Calculated properties

[DFT (PBEsol)] Cd4HgS4Te in Imm2, #44: minimum optical phonon frequency ω_min at the Γ point (imaginary modes negative) = 27.39 1/cm
[DFT (PBEsol)] V3Nb in P4/mmm: minimum optical phonon frequency ω_min at the Γ point (imaginary modes negative) = 156.1 1/cm
[PET-OMat-S (machine-learned potential)] Nb2ZnC in P63/mmc, #194: minimum optical phonon frequency ω_min at the Γ point (imaginary modes negative) = 58.76 1/cm
[DFT (PBEsol)] TiPdB in P-3m1, #164: theoretical band gap = 0.00 eV
[DFT (r2SCAN)] AgSn2 in Fm-3m: volume per atom = 25.5 Å³/atom
[DFT (PBEsol)] EuMg2Au in Cmcm, #63: transverse acoustic velocity v_T in polycrystalline form = 1.870 km s⁻¹, elastic-constant Debye temperature T_D = 215.7 K
[hybrid DFT (HSE06)] Ga4PAsSb2 in Pmm2, #25, under uniaxial strain of -0.75% in the [010] direction: lattice parameter a = 4.142 Å, cell length b = 8.222 Å, length of lattice vector c = 5.876 Å, calculated density = 5.214 g/cc, mean nearest-neighbour (NN) spacing = 2.482 Å, min. As–1NN distance = 2.492 Å
[DFT (r2SCAN)] Y2LuCd3 in P-3m1, #164: density of electronic states g(E) within roughly 0.4 eV on either side of the Fermi level = 0.735 states/eV per atom, energy of mixing ΔE_mix (reference states: YCd and LuCd, both in space group Pm-3m) = -0.633 meV per atom
[r²SCAN+D3(BJ)] PdCu2 in C2/m: density of electronic states g(E) within roughly 0.2 eV on either side of the Fermi level = 0.305 states/eV per atom
[MACE-MPA-0 (machine-learned potential)] SrIrCoB2 in I-4m2, #119: G_H = 49.28 GPa, E_VRH = 124.0 GPa, C11 = 222.2 GPa, C12 = 29.95 GPa, C13 = 40.09 GPa, C33 = 125.3 GPa
[rev-vdW-DF2] tetragonal yttrium dicarbide in I4/mmm, #139, +1% (001) biaxial strain: density of electronic states g(E) within roughly 0.2 eV on either side of the Fermi level = 0.259 states/eV per atom, average Fermi velocity = 9.249 10⁵ m/s, strain-induced change in total energy = 2.195 meV per atom, average in-plane normal stress (+ tensile, − compressive) = 2.517 GPa
[hybrid DFT (HSE06)] SrCaSi4 in P-3m1, #164 (remark: doubtful: it includes the strain energy of another functional's geometry): enthalpy of formation = -0.36 eV/atom
[DFT (PBEsol)] Sr3Ca3Co2CuAl3 in Cm, #8: theoretical band gap = 0.00 eV
[DFT (PBEsol)] AgTlSe2 in R-3m, #166, -1.2% (11-20) biaxial strain: density of electronic states g(E) within roughly 0.2 eV on either side of the Fermi level = 0.621 states/eV per atom, average Fermi velocity = 5.637 10⁵ m/s, strain-induced change in total energy = 1.916 meV per atom, average in-plane normal stress (+ tensile, − compressive) = -1.179 GPa
[DFT (PBEsol)] Ga5As4Sb in I-4m2, #119, fixed In5As4Sb cell: theoretical band gap = 0.00 eV
[hybrid DFT (HSE06)] K4Na2PBi in P-6m2: theoretical minimum direct energy gap = 0.439 eV
[SOGGA] In4P3Sb in Amm2, #38, +0.75% (100) biaxial strain (remark: without LO-TO splitting): highest Γ-point phonon frequency = 303 1/cm
[r²SCAN+rVV10] TaPt2 in Cmcm, #63, shear strain of +1.5% between the [001] and [100] directions: density of electronic states g(E) within roughly 0.2 eV on either side of the Fermi level = 0.356 states/eV per atom
[DFT (LDA)] Ca3ZnN2O in P4/mmm, #123: effective mass of electrons = 1.02 m₀
[PET-OMat-S (machine-learned potential)] Pb4SSe2Te in R3m, #160, +3% (11-20) biaxial strain (remark: without LO-TO splitting): highest Γ-point phonon frequency = 193 1/cm
[LAK] TiNiPd2 in F222 (remark: doubtful: it includes the strain energy of another functional's geometry): energy of mixing ΔE_mix (reference states: TiPd3 and TiNi3, both in space group I4/mmm) = 50.28 meV per atom
[DFT (r2SCAN)] V4CoZn in P4/mmm, #123: density of electronic states g(E) within roughly 0.2 eV on either side of the Fermi level = 1.076 states/eV per atom
[DFT (r2SCAN)] TiTaN2 in Pmmn, #59: resistivity ρ at 300 K = 30.9 μΩ cm
[CHGNet 0.3.0 (machine-learned potential)] SrNiSi in P4/nmm, +1% biaxial strain in the (001) plane (remark: doubtful: it relaxed to a cell whose proportions differ from the given one's by over 8%; without LO-TO splitting): highest Γ-point phonon frequency = 260 1/cm